zinc-blende GaP (F-43m), Nb-for-Ga substitution, charge +1, spin 1/2, about D2d symmetry, nucleus: P with 4 Ga at 2.35 to 2.36 Å, 4.55 Å from the atom with the most spin, mean of 4 alike / r²SCAN on HSE06 geometries (remark: the isotropic part lacks core polarization) / isotropic ³¹P hyperfine coupling a: -1.57 MHz / axial ³¹P hyperfine coupling b (A∥ = a + 2b): 1.18 MHz